Calculated properties

1. clean (100) surface of TiN, reaction [C4H9S]* + Ru(dmbd)(CO)3 → [C4H9S]Ru(dmbd)(CO)2* + CO (Ru(dmbd)(CO)3 = tricarbonyl(2,3-dimethylbutadiene)ruthenium) at a full inhibitor layer of butanethiol (bound by BuSH → C4H9S* + ½ H2; 5.6 per nm²), 1.78 nm² surface unit cell, gas-phase pressure of 10 Pa: transition-state theory on r²SCAN+rVV10 (remark: not checked against measurements; from a constrained structure, not a true saddle; its electronic state is in doubt; the reference layer relaxed to a lower form; with estimated vibrations) Arrhenius activation energy of the reaction from the adsorbed state at 250 °C 5.05 eV, lg(A/s⁻¹) for the forward reaction of the adsorbed reactant, T = 250 °C 11.1, log10(k/s⁻¹) from the adsorbed state at 250 °C -37.5
2. bare tungsten(110), Mo(CO)6 adsorbed on a full inhibitor layer of butyltrihydroxysilane (bound by Si(nBu)(OH)3 → SiC4H11O3* + ½ H2; 5.4 per nm²), slab cell with a surface area of 1.48 nm²: r²SCAN+rVV10 smallest separation between an C atom of the molecule and an H atom of an inhibitor 2.73 Å, z-position of the precursor Mo relative to the top heavy atom of the undisturbed layer 2.5 Å, Bader charge of the adsorbate -0.10 e
3. a single Ru adatom at an A step (with a square microfacet) of Ag(111): PBEsol (remark: the adatom is metastable, as it's lower once it enters or rearranges the surface) energy at the lower step edge relative to the terrace -1.031 eV
4. ion-pair process e⁻ + Si5H12 → [Si(SiH3)3]⁻ + [SiH3]⁺ + e⁻ (gas phase): CCSD(T)//ωB97X-D3(BJ) (remark: not checked against measurements) thermochemical onset at 0 K 8.76 eV